Task: estimate the HSE06 hybrid DFT result for Bi at the Ir position (site 2 of 2) in TaIr in Pmma, orthorhombic (sublattice concentration 1/12).
Answer: DOS within ~0.4 eV of E_F 0.575 states/eV per atom

Task: estimate the DFT (PBEsol) result for a neutral vacant Sn site (site 2 of 3) in MgLa2Sn8 in P4/mmm, tetragonal (33-atom host supercell).
Answer: DOS within ~0.4 eV of E_F 0.557 states/eV per atom

Task: estimate the DFT (PBEsol) result for Sb substituting for Bi in PtBi2 in P-3m1 (16.7% Sb).
Answer: DOS within ~0.4 eV of E_F 0.558 states/eV per atom

Q: What does DFT-LDA give for Ta at the Ti position (14-fold site) in Ti6Ga2C in P-62m, hexagonal (sublattice concentration 1/18)?
A: The DOS within ~0.4 eV of E_F is 0.886 states/eV per atom.